Sr2CaPd7B2 (R-3m, #166) / r2SCAN / volume 17.3 Å3/atom
NaAgZrTe3 (P21/m, #11) / r2SCAN+rVV10 shifted to the HSE06 gap / calculated onset energy in excess of the band gap Eg 0.41 eV / direct-transition absorption onset at α = 10 × 10⁴ cm⁻¹ 1.29 eV / coefficient of direct absorption for 589 nm light 21 per μm / ideal solar cell efficiency for a 0.5 μm thick absorber with direct absorption only 12.2 %